## cadmium mercury zinc selenide Cd2Hg2ZnSe5 in R3m, +2.4% biaxial strain parallel to (10-10), zero out-of-plane strain
PET-OMat-S (machine-learned potential) results
remark: without LO-TO splitting
maximum zone-center phonon frequency (no LO-TO splitting): 189 1/cm

## actinium rhodium hydride AcRhH6 in R-3m, -1% biaxial strain parallel to (0001)
DFT-PBEsol results
remark: without LO-TO splitting
maximum zone-center phonon frequency (no LO-TO splitting): 1951 1/cm

## Nb-Ru-In compound Nb2Ru3In in P4/mmm
PET-MAD-S 1.6 (machine-learned potential) results
remark: without LO-TO splitting
maximum zone-center phonon frequency (no LO-TO splitting): 227 1/cm

## B2CSe in I-42d, keeping the B2CS lattice
DFT (LDA) results
theoretical min. direct gap: 0.519 eV

## Sr2CN2ClBr in Cm
OFR2 results
remark: doubtful
mh* (harmonic average over directions): 1.835 m0

## N2S3O2 in C2/c, at 8 GPa
r²SCAN+D3(BJ) results
V/N: 13.0 Å3/atom

## chalcopyrite CuGaTe2
hybrid DFT (HSE06) results
theoretical electronic band gap: 1.32 eV
measured: band gap 1.24 eV (chalcopyrite)

## calcium silver indium sulfide CaAg2InS4 in I-42m
vdW-DF-cx results
enthalpy of formation: -0.91 eV/atom